{"compound": "AuAl", "space_group": "P6̄m2, #187", "method": "PBEsol", "minimum optical phonon frequency ω_min at the Γ point (imaginary modes negative) [1/cm]": 188.4}
{"compound": "AgCuZnGeTe₄", "space_group": "I4̄, #82", "system": "+0.75% (001) biaxial strain", "method": "MACE-MPA-0 (machine-learned potential)", "atomic volume [Å^3/atom]": 30.2}
{"compound": "Mg2HgGe", "space_group": "Fm-3m", "method": "PBEsol", "isotropic shear modulus μ (Hill approximation) [GPa]": 17.68, "Young's modulus (Voigt–Reuss–Hill average) [GPa]": 48.20, "C11 [GPa]": 79.40, "C12 [GPa]": 48.56, "C44 [GPa]": 19.36, "Hill-averaged Poisson ratio": 0.363}
{"compound": "MgZrIrNi", "space_group": "F-43m", "method": "SevenNet-l3i5 (machine-learned potential)", "minimum optical phonon frequency ω_min at the Γ point (imaginary modes negative) [1/cm]": 56.94}
{"compound": "Ca₂Cu₂PAs", "space_group": "P6̄m2, #187", "system": "uniaxial strain ε = +0.8% along [11̄00]", "method": "r2SCAN", "remark": "doubtful: the gap is so narrow that the bands may be crossed or inverted", "calculated bandgap energy [eV]": 0.03}
{"compound": "InAl₄P₃As₂", "space_group": "Imm2, #44", "system": "-1.2% (001) biaxial strain", "method": "GFN1-xTB (tight binding)", "strain energy E_s [meV/atom]": 1.809, "average in-plane stress (tensile positive) [GPa]": -1.104}
{"compound": "HgP₂", "space_group": "Pna2₁, #33", "method": "PBEsol", "calculated bandgap energy [eV]": 1.19}
{"compound": "LuIn₂Te₂S₂", "space_group": "Cm, #8", "method": "PBEsol", "atomic volume [Å^3/atom]": 26.9}
{"compound": "Ca₃Zn₂Ga", "space_group": "P4/mmm, #123", "system": "+1% biaxial strain parallel to (100), zero out-of-plane strain", "method": "PET-OMAD-S (machine-learned potential)", "remark": "without LO-TO splitting", "highest phonon wavenumber at q = 0 (without LO–TO splitting) [1/cm]": 173}
{"compound": "Pb₂Hg₂S₃Se", "space_group": "R3̄m, #166", "method": "AM05", "average DOS within approximately ±0.2 eV of the Fermi level [states/eV per atom]": 0.100}
{"compound": "Sr2CaGaN3", "space_group": "P4/mmm", "method": "BEEF-vdW", "minimum optical phonon frequency ω_min at the Γ point (imaginary modes negative) [1/cm]": -64.36}
{"compound": "Ti2CuPd5", "space_group": "I4/mmm", "method": "EAM (force field)", "isotropic shear modulus μ (Hill approximation) [GPa]": 36.15, "Young's modulus (Voigt–Reuss–Hill average) [GPa]": 99.64, "Γ-point frequency of the computational cell's topmost phonon branch [1/cm]": 265.3, "Hill-averaged Poisson ratio": 0.378, "longitudinal wave velocity of the polycrystalline aggregate [km/s]": 4.447, "shear sound speed (polycrystalline) [km/s]": 1.968}
{"compound": "LiTiPdAl", "space_group": "F4̄3m, #216", "method": "BEEF-vdW", "bulk modulus B_0 [GPa]": 112}
{"compound": "WIrTiAl", "space_group": "F4̄3m, #216", "method": "r2SCAN", "calculated bandgap energy [eV]": 0.00}
{"compound": "Ti₂NbNi", "space_group": "Cmmm, #65", "method": "r2SCAN", "average DOS within approximately ±0.4 eV of the Fermi level [states/eV per atom]": 1.103, "Γ-point frequency of the computational cell's topmost phonon branch [1/cm]": 272.6}
{"compound": "HfZrMoAu", "space_group": "F4̄3m, #216", "method": "HSE06", "bulk modulus B_0 [GPa]": 163}
{"compound": "LiSi₂As₃", "space_group": "Imm2, #44", "system": "fixed LiSi₂P₃ cell", "method": "SevenNet-l3i5 (machine-learned potential)", "remark": "without LO-TO splitting", "highest phonon wavenumber at q = 0 (without LO–TO splitting) [1/cm]": 566}
{"compound": "Mg2SSe", "space_group": "P-4m2", "method": "PBEsol", "atomic volume [Å^3/atom]": 24.3}
{"compound": "CsSrH₂F", "space_group": "P4/mmm, #123", "system": "P = 0.5 GPa", "method": "r²SCAN+D3(BJ)-ATM", "total (electronic + ionic) dielectric constant": 13.3}
{"compound": "CuAuSn", "space_group": "F-43m", "method": "PET-OMAD-S (machine-learned potential)", "heat of formation [eV/atom]": -0.05}
{"compound": "GaAlPAs", "space_group": "R3m", "system": "-1% uniaxial strain along [0001]", "method": "HSE06", "minimum optical phonon frequency ω_min at the Γ point (imaginary modes negative) [1/cm]": 80.54}
{"compound": "MoNi₂Ga", "space_group": "P4/mmm, #123", "method": "HSE06", "minimum optical phonon frequency ω_min at the Γ point (imaginary modes negative) [1/cm]": 139.5}
{"compound": "WRu₂Zn", "space_group": "Fm3̄m, #225", "system": "P = 7.5 GPa", "method": "PBEsol", "minimum optical phonon frequency ω_min at the Γ point (imaginary modes negative) [1/cm]": 149.2}
{"compound": "Mn₂FeSn", "space_group": "F4̄3m, #216", "method": "HSE06", "average DOS within approximately ±0.2 eV of the Fermi level [states/eV per atom]": 0.471, "DOS spin polarization near E_F [%]": -65.51, "highest spin moment of any atom [μB]": 4.281}